Computed values

compound & symmetry & functional & electron effective mass [m_e] \\
\hline
AlSi4As & P3m1 & HSE06 with spin-orbit coupling where it matters, over all directions & 0.33 \\
ZnSn2O3 & Imm2 & HSE06 with spin-orbit coupling where it matters, over all directions & 0.49 \\
CdZnInOF5 & Cmmm & r2SCAN+rVV10, without spin-orbit coupling, over all directions & 0.38 \\
beta-BiAgSe2 & - & HSE06 with spin-orbit coupling where it matters, over all directions & 0.26 \\
Sn2Ra3O5S2 & I4/mmm & r2SCAN+rVV10, without spin-orbit coupling, over all directions & 0.23 \\
ordered Na0.5Li0.5Ca2SbO & P-4m2 & HSE06 with spin-orbit coupling where it matters, over all directions & 0.35 \\
B3 BeTe & - & HSE06 with spin-orbit coupling where it matters, over all directions & 0.37 \\
GaLi2GeO3N & P2_1 & r²SCAN & 0.41 \\